DFT results

rMS-RPBEl run on TiV4Mo3 [P4/mmm], neutral Vac_{Ti}, 32-atom supercell finished: DOS within ~0.4 eV of EF = 1.190 states/eV per atom
r2SCAN+rVV10 run on PbAl2TiO6 [C2/c] finished: atomic volume = 13.3 A^3/atom
DFT (r2SCAN) run on Sc4MoAl3 [I4/mmm], neutral V_{Sc}, 32-atom supercell finished: largest host-atom relaxation distance = 0.463 Å
r2SCAN+rVV10 run on Fe3Co3Ni [I4mm], (110) face, film 5.2 angstroms in thickness finished: total magnetic moment per atom = 2.20 Bohr magnetons per atom
DFT (PBEsol) run on Zr2TiNi [P4mm], (110) face, film 4.4 angstroms in thickness finished: work function = 3.95 eV
DFT (r2SCAN) run on Mg2ScZn [P4mm] finished: DOS within ~0.4 eV of EF = 0.622 states/eV per atom
DFT-LDA run on YScInN3 [Pmmn], (010) face, film 11.8 angstroms in thickness finished: theoretical direct band gap = 1.251 eV
DFT-LDA run on Mg3Zn3S5Se [Cm], (010) face, film 5.9 angstroms in thickness (remark: doubtful: it includes the strain energy of another functional's geometry) finished: surface formation energy = 0.71 J/m²
hybrid DFT (HSE06) run on Ge4C [R-3m], As substituting for Ge (site 3 of 4), 1 in 24 finished: DOS within ~0.4 eV of EF = 0.129 states/eV per atom
PET-OMat-S (machine-learned potential) run on Hf3Sc3Rh4In6 [Amm2] finished: Hill-averaged shear modulus GH = 46.75 GPa, Young's modulus (Voigt–Reuss–Hill average) = 121.6 GPa, highest Γ-point phonon frequency of the simulation cell = 237.9 cm⁻¹, alloy formation enthalpy from the P-62m parent compounds Hf3Rh2In3 and Sc3Rh2In3 = -9.308 meV/atom, Poisson's ratio (Hill) = 0.301, polycrystalline longitudinal sound velocity = 4.228 km/s
SOGGA11 run on ZrAlNb2C3 [Cm] finished: atomic volume = 12.9 A^3/atom
DFT (r2SCAN) run on SrIrZn2 [R3m], La_{Sr}, 1/8 substitution (remark: doubtful) finished: DOS within ~0.4 eV of EF = 0.441 states/eV per atom